Computed values

Within hybrid DFT (HSE06), a sheet of BiAsTa2O4S4 (remark: doubtful) is found to have an ionization energy of 6.93 eV. Within DFT (r2SCAN), CaVSnO5 [C2/c] is found to have a largest spin moment on one atom of 1.010 μB. spinel ferrous chromite (+2% axial strain along [110] at fixed cross-section) was studied in DFT-PBEsol (remark: doubtful), where its density of states within about 0.4 eV of the Fermi level equals 0.451 states/eV per atom and its spin polarisation near the Fermi level equals 88.83 %. Cd2Hg2STe3 [Pm] was studied in PET-OMAD-S+D3(BJ) (machine-learned potential), where its energy of formation equals -0.20 eV/atom. ilmenite NaSbO3 [R-3] (+1% biaxial strain in the (0001) plane, other dimensions held) was studied in DFT-PBEsol (remark: doubtful), where its hole mass (harmonic mean over directions) equals 4.601 m_e. Within MS2, spinel ZnGa2O4 [Fd-3m] is found to have a calculated band gap of 2.37 eV. TaNbB2 [R-3m] was studied in MACE-MPA-0 (machine-learned potential), where its lowest optical phonon at the zone centre (negative if imaginary) equals 163.0 cm⁻¹. Within r2SCAN+rVV10, hafnium titanate (HfTiO4) [I-4m2] is found to have a hole mass (harmonic mean over directions) of 2.485 m_e. Within DFT-PBEsol, K2Li8TaNbO10 [P1] is found to have a lattice constant a of 5.773 Å, a lattice constant b of 5.890 Å, a lattice constant c of 8.160 Å, a density of 3.966 g/cm³ and a mean distance to the nearest neighbour of 1.986 Å. Mg2SnGeO6 [R3] (under uniaxial strain of +1.6% in the [1-100] direction) was studied in vdW-DF-C09, where its calculated band gap equals 3.01 eV. Within revPBE, wurtzite MgTe [P63mc] is found to have a calculated smallest direct gap of 2.492 eV. Experimentally, MgTe (P63mc) has a band gap of 3.49 eV (β, wurtzite, direct). tetragonal perovskite barium metatitanate (ε_biax = -3.6% in the (001) plane) was studied in RPBE, where its calculated band gap equals 1.83 eV. Experimentally, unstrained BaTiO3 (tetragonal, P4mm) has a band gap of 3.26 eV (298 K).